Calculated properties

monoclinic hafnia, Cu_Hf center, M_tot = 2 μ_B at q = +1, M_tot = 1 μ_B at q = 0
functional: HISS
remark: the same atoms are lower as another defect; the spin is unsure; the host also self-traps holes; such values missed their lab check
vertical excitation energy from the VBM to the defect level, initial charge state +1: 2.04 eV